Si0.5Ge0.5(100), with OH on each dimer's Si and H on its Ge, on alternate sides of the row, recoil ejection of Si(OH) from the surface, kick along the outward normal to the group Si(OH) as a whole, which has 2 Si-Si and 1 Si-Ge bonds to the surface and whose Si lies 2.18 Å below the highest atom, 1.22 nm² cell at 0 K by r2SCAN (remark: Bader's method divides the host's own bonds unreliably) → Bader charge on the kicked Si atom before the kick 0.92 e, average net atomic charge (Bader) per Ge atom bonded to it before the recoil is applied 0.08 e, average net atomic charge (Bader) per Si atom bonded to it before the recoil is applied 0.20 e